Calculated properties

tetragonal silicon disulfide (SiS₂) (space group P4₂/nmc) | a thermal average over PBEsol's bands (fitted to HSE06's) | m*_h,cond (HSE06 bands) 0.950 m_e